Computed values

| Compound | Theory | Distance to the nearest Ta atom at the step's foot [Å] | Adatom Bader charge at the step's foot [e] | Hirshfeld spin moment, absolute value, at the step's foot [Bohr magnetons] |
|---|---|---|---|---|
| Fe monomer at a close-packed step on Ta(110) | DFT (PBEsol) | 2.32 | -0.60 | 1.40 |